When RuSr2H6 (space group Fm-3m) ((001) plane strained biaxially by +2%) is calculated with r²SCAN, the computed bandgap energy is 2.53 eV.
When Zn2SrCs2S4 (space group C2/m) is calculated with WC, the computed bandgap energy is 2.43 eV.
When Sn2HgMgP4 (space group I-4) is calculated with DFT-LDA, the formation energy from the elements is -0.16 eV per atom.
When Cu3Te2 (space group P4mm) (at the lattice parameters of Ag3Te2) is calculated with r²SCAN, the average nearest-neighbor distance ⟨d_NN⟩ is 2.575 Å and the mean distance between the Cu site and its first-shell neighbors is 2.804 Å.
We ran HLE17 on NiZr3O (space group Cmcm) and found that its electronic DOS in a window of about ±0.2 eV centered on the Fermi energy is 0.743 states/eV per atom.
We ran MACE-MPA-0+D3(BJ) (machine-learned potential) on NaLa2TaS6 (space group P21/c) and found that its shear modulus (VRH average) is 30.50 GPa, its polycrystalline Young's modulus (Hill) is 79.32 GPa, its highest Gamma-point phonon wavenumber of the calculated cell is 377.7 cm-1, its Poisson's ratio from the Hill-averaged bulk and shear moduli is 0.300, its longitudinal wave speed c_L in a polycrystal is 4.602 km/s and its transverse wave speed c_T in a polycrystalline solid is 2.458 km/s.
We ran HSEsol on SnGeO4 (space group Cmmm) and found that its computed bandgap energy is 3.23 eV.
We ran r²SCAN on TaAgTe3 (space group Cmcm) and found that its electronic DOS in a window of about ±0.2 eV centered on the Fermi energy is 0.129 states/eV per atom.
We ran MACE-MPA-0+D3(BJ) (machine-learned potential) on Zn3AsCl2I (space group Pm) and found that its lowest q = 0 optical phonon frequency ν_opt (minus sign if imaginary) is 37.08 cm-1.
When chalcopyrite cadmium germanium arsenide is calculated with GGA-PBEsol, the formation energy from the elements is -0.05 eV per atom. Experimentally, CdGeAs2 (I-42d) has a formation enthalpy of -64.8 kJ/mol, or -0.168 eV/atom.
When LuYPAsO8 (space group I-4m2) is calculated with r²SCAN (remark: without LO-TO splitting), the highest phonon wavenumber at q = 0 (without LO–TO splitting) is 1050 cm-1.
We ran GGA-PBEsol on Al2Cu4HfSr (space group P-6m2) and found that its bulk elastic modulus is 78 GPa.
We ran PET-OMat-S (machine-learned potential) on BiAuS2 (space group R-3m) ((0001) plane strained biaxially by +0.75%) and found that its volume per atom is 29.9 Å^3/atom.
We ran BLYP on FeCo2 (space group C2/c) (+2.4% uniaxial strain parallel to [010]) and found that its net magnetic moment μ is 1.85 μB/atom.
When WRu3Cu2 (space group P4/mmm) is calculated with GGA-PBEsol, the computed bandgap energy is 0.00 eV.
We ran PET-OMat-S (machine-learned potential) on Cu8NbTaTi2 (space group C2/m) and found that its shear modulus (VRH average) is 69.49 GPa, its polycrystalline Young's modulus (Hill) is 181.1 GPa, its highest Gamma-point phonon wavenumber of the calculated cell is 295.2 cm-1, its energy of mixing ΔE_mix (reference states: TiNbCu4 and TiTaCu4, both in space group Immm) is -0.004 meV/atom, its Poisson's ratio from the Hill-averaged bulk and shear moduli is 0.303 and its longitudinal wave speed c_L in a polycrystal is 5.239 km/s.